Computed values

Crystal; Symmetry; Case; Functional; Remark; Result
gadolinium nickelate; Pnma, orthorhombic; S replacing O (S_O) (4-fold site), 1 in 24; r²SCAN; -; "near-Fermi-level density of states (DOS, window half-width ≈ 0.4 eV) 0.132 states/eV per atom; spin polarisation in the vicinity of the Fermi level 95.12 %; max. atomic spin moment ms 6.933 μB"
copper; Fm-3m, cubic; In substitutional (In_Cu), 1 in 27; r²SCAN; -; near-Fermi-level density of states (DOS, window half-width ≈ 0.4 eV) 0.266 states/eV per atom
Ti3NbRu4; P4/mmm, tetragonal; neutral B interstitial (B_i), 32-atom cell; r2SCAN+SOC; -; near-Fermi-level density of states (DOS, window half-width ≈ 0.4 eV) 0.366 states/eV per atom
V3Al; Fm-3m, cubic; neutral missing vanadium atom (Va_V) (next to 8 V), 32-atom cell; GGA-PBEsol; doubtful: the average over energy may be far from the value at the Fermi level itself, and can even change the other way; near-Fermi-level density of states (DOS, window half-width ≈ 0.4 eV) 1.066 states/eV per atom
Hf2VN3; P-3m1, trigonal; neutral missing N atom (Va_N) (next to 6 Hf), 24-atom cell; GGA-PBEsol; doubtful; "near-Fermi-level density of states (DOS, window half-width ≈ 0.4 eV) 0.496 states/eV per atom; spin polarisation in the vicinity of the Fermi level 19.20 %; M_tot per cell 1.2 μB; max. atomic spin moment ms 1.078 μB"
BaNb6AgO9; Pmm2, orthorhombic; middle pair; optPBE-vdW; -; near-Fermi-level density of states (DOS, window half-width ≈ 0.4 eV) 0.306 states/eV per atom
Ni4Au2Cu3; C2/m, monoclinic; -; HISS; -; "near-Fermi-level density of states (DOS, window half-width ≈ 0.4 eV) 0.235 states/eV per atom; spin polarisation in the vicinity of the Fermi level -13.29 %; max. atomic spin moment ms 0.964 μB"
ZrPd2Si2; I4/mmm, tetragonal; neutral N interstitial (N_i), 25-atom cell; HISS; -; near-Fermi-level density of states (DOS, window half-width ≈ 0.4 eV) 0.314 states/eV per atom
211 MAX phase vanadium aluminum carbide; -; -; LDA; -; near-Fermi-level density of states (DOS, window half-width ≈ 0.4 eV) 0.528 states/eV per atom
Pt2Ag; P3, trigonal; neutral missing Ag atom (v_Ag) (next to 3 Ag and 9 Pt), 36-atom cell; GGA-PBEsol; -; near-Fermi-level density of states (DOS, window half-width ≈ 0.4 eV) 0.899 states/eV per atom
TiRuIrSn; I-4m2, tetragonal; neutral Ir antisite on the Ru site (Ir_Ru), 32-atom cell; r²SCAN; -; near-Fermi-level density of states (DOS, window half-width ≈ 0.4 eV) 0.326 states/eV per atom
HfCu3; Pmmn, orthorhombic; -; HISS; -; near-Fermi-level density of states (DOS, window half-width ≈ 0.4 eV) 0.361 states/eV per atom
Ta3Nb5C6Si2; P3m1, trigonal; -; GGA-PBEsol; doubtful; near-Fermi-level density of states (DOS, window half-width ≈ 0.4 eV) 0.405 states/eV per atom
MnGaGe; P4/nmm, tetragonal; Re replacing Mn (Re_Mn), 1 in 8; HSE12s; -; "near-Fermi-level density of states (DOS, window half-width ≈ 0.4 eV) 0.298 states/eV per atom; spin polarisation in the vicinity of the Fermi level -11.33 %; M_tot per cell 26.57 μB; max. atomic spin moment ms 4.054 μB"
AgAl4; I4/m; Pb substituting for Al (site 1 of 2), 1 in 32; SOGGA11; -; near-Fermi-level density of states (DOS, window half-width ≈ 0.4 eV) 0.389 states/eV per atom
PdTeI; P42/mmc, tetragonal; Co replacing Pd (Co_Pd), 1 in 8; OFR2; -; near-Fermi-level density of states (DOS, window half-width ≈ 0.4 eV) 0.299 states/eV per atom
Ti4AgC3; P63/mmc, hexagonal; -; AM05; -; near-Fermi-level density of states (DOS, window half-width ≈ 0.4 eV) 0.459 states/eV per atom
Ti3CrAl2C2; P3m1, trigonal; -; GGA-PBEsol; -; near-Fermi-level density of states (DOS, window half-width ≈ 0.4 eV) 0.484 states/eV per atom
infinite-layer CaCuO2; -; Cd replacing Cu (Cd_Cu), 6.25% Cd; r²SCAN; -; near-Fermi-level density of states (DOS, window half-width ≈ 0.4 eV) 0.162 states/eV per atom
Pt4SSe7; P3m1, trigonal; P replacing Se (P_Se) (site 1 of 7), 1 in 21; r2SCAN+D3(BJ); -; near-Fermi-level density of states (DOS, window half-width ≈ 0.4 eV) 0.173 states/eV per atom
Mg2Pt9Sb; P4/mmm, tetragonal; -; AM05; -; near-Fermi-level density of states (DOS, window half-width ≈ 0.4 eV) 0.617 states/eV per atom
Ce4Rh12Si; Im-3m, cubic; -; N12; -; near-Fermi-level density of states (DOS, window half-width ≈ 0.4 eV) 1.233 states/eV per atom
Ti3As; I-4, tetragonal; -; r²SCAN; -; near-Fermi-level density of states (DOS, window half-width ≈ 0.4 eV) 0.786 states/eV per atom
TiPdZnAl; F-43m; neutral Ti-on-Pd antisite, 32-atom cell; r²SCAN; -; near-Fermi-level density of states (DOS, window half-width ≈ 0.4 eV) 0.460 states/eV per atom